{"formula": "amorphous In-Ga oxide (In:Ga = 1:2)", "case": "O atom (bonded to 3 In and 1 Ga; 2.96 Å from the defect) at interstitial H (charge -1; as a hydroxyl; nearest metals Ga at 2.5 Å, Ga at 2.5 Å, Ga at 2.5 Å, Ga at 2.6 Å and In at 2.8 Å)", "xc": "HSE06 on r2SCAN geometries", "remark": "such values missed their lab check; a learned potential made the glass; metals trap two of the electrons, and in HSE06 such forms are almost never as stable as charge +1; includes a lasting rearrangement of the glass", "¹⁷O quadrupole coupling C_Q (eQV_zz/h) [MHz]": -4.02}
{"formula": "second intermediate in the aqueous cleavage of the Ge-Ge bond of Ge(OH)2F-GeH3 (a cluster model of germanium) by HF2⁻", "case": "3 further explicit waters, etchant at 1 mol/L, associative path; at this point: adduct", "xc": "ωB97M-V/SMD//B3LYP-D4", "Wiberg bond index of the Ge–Ge bond to the leaving group": 0.89, "IAO partial charge of the central Ge [e]": 1.43, "charge of the departing Ge atom in the intrinsic atomic orbital basis [e]": 0.23}
{"formula": "diamond cubic Si", "case": "S-In pair (SSi–InSi), N↑ − N↓ equivalent to 0 μB at q = +1 and 1 μB at q = 0", "xc": "r2SCAN + one-dimensional multiphonon theory with HSE06 coupling", "remark": "from an extrapolated curve; other routes probably dominate; such values missed their lab check badly, and real capture can be far faster", "σn (direct multiphonon, 300 K, q = +1) [cm²]": 1.1e-14}
{"formula": "formation of neutral [Ba(C6H4O2)(H2O)6] from [Ba(C6H5O2)(H2O)8]⁺ in aqueous solution with release of H⁺ and 2 H2O", "case": "ligand, in any protonation state: catecholate", "xc": "PBE0-D3(BJ)/SMD//B3LYP-D4 with 12 explicit outer waters", "remark": "the same calculation in ωB97M-V/SMD missed its lab check; the method's mean absolute error on like measurements is 2.2 log units", "dissociation constant (pKa, 25 °C)": 9.3}